Calculated properties

## 4H-carborundum [P63mc], B replacing Si next to O replacing C, 4H, q = 0, Cs symmetry
HSE06 at r2SCAN's lattice results
⟨d(B–C)⟩ over 3 C neighbors of the defect B: 1.650 Å
⟨d(O–Si)⟩ over 3 Si neighbors of the defect O: 1.843 Å